First-principles data

## Cs2AgTlCl2F4 (I4/mmm)
r2SCAN results
density: 5.134 g/cm3
nearest-neighbor distance averaged over all atoms: 2.506 Å
lattice parameter along the a axis: 6.793 Å
unit-cell edge length c: 10.16 Å
average distance d$_{avg}$ from F to the 2 nearest atoms: 2.402 Å
average distance d$_{avg}$ from Cl to the 2 nearest atoms: 2.541 Å

## pyrite-type GeN$_{2}$, (001) biaxial strain, ε = +0.5%
r2SCAN results
density: 6.479 g/cm3
nearest-neighbor distance averaged over all atoms: 1.638 Å
shortest Ge–X distance (X in the first shell): 2.005 Å
distance from germanium to the furthest atom in its first coordination sphere: 2.019 Å
lattice strain Δd/d$_{0}$ of the (001) planes: -0.236 %

## tetragonal LaTaNbCu$_{2}$ (#119)
r2SCAN results
density: 9.155 g/cm3
nearest-neighbor distance averaged over all atoms: 2.737 Å
lattice parameter along the a axis: 3.943 Å
unit-cell edge length c: 12.60 Å
average Cu-site bond length (5 nearest neighbors): 2.682 Å

## tetragonal ZnRuAs (#129)
r2SCAN results
density: 8.437 g/cm3
nearest-neighbor distance averaged over all atoms: 2.472 Å
lattice parameter along the a axis: 4.145 Å
unit-cell edge length c: 5.530 Å
average Zn-site bond length (10 nearest neighbors): 2.797 Å